Simulation summary

compound, theory, shortest bond from adsorbate Hf to surface Si [Å], shortest bond from adsorbate Hf to surface Hf [Å], shortest bond from adsorbate Cl to surface Hf [Å], longest Hf-C bond length within the adsorbate [Å], longest C-C bond length within the adsorbate [Å], longest Hf-Cl bond length within the adsorbate [Å]
HfCpCl2 adsorbed on Si-terminated HfSi(210) (axes b < c < a), rev-vdW-DF2, 2.68, 3.48, 2.57, 2.51, 1.43, 2.51